We ran DFT-r2SCAN on Ru9Pt [P-6m2] (at 10 GPa) and found that its atomic volume is 13.4 A^3/atom. When Ag₂HgGeSOTe₂ [No. 1] (+1% biaxial strain in the (001) plane) is calculated with DFT-PBEsol, the atomic volume is 23.2 A^3/atom.